DFT results

With rev-vdW-DF2, we obtain for solid Ti(C14H16Ge) (C14H16Ge has SMILES [CH3][Ge]([CH3])([C]1=CC=CC=C[CH-]1)[c-]1cccc1) (Pnma molecular crystal, 4 f.u. per primitive cell) an average Ti–C bond length of 2.266 Å, an average Ti–Ge bond length of 3.121 Å, a minimum intermolecular C–H distance of 2.65 Å, a shortest intermolecular H···H distance of 2.27 Å, a shortest intermolecular C···C distance of 3.46 Å and a minimum intermolecular Ti–C distance of 4.34 Å.

With rev-vdW-DF2, we obtain for solid Ti(C8H9)(C7H7) (C8H9 has SMILES C=CCc1ccc[cH-]1, C7H7 has SMILES C1=CC=C[CH-]C=C1) (molecular lattice, sp. gr. P21/c, primitive-cell Z = 4, hypothetical packing borrowed from the Zr congener, ordered version of a disordered structure) an average Ti–C bond length of 2.258 Å, a minimum intermolecular C–H distance of 2.58 Å, a shortest intermolecular H···H distance of 2.28 Å and a shortest intermolecular C···C distance of 3.58 Å.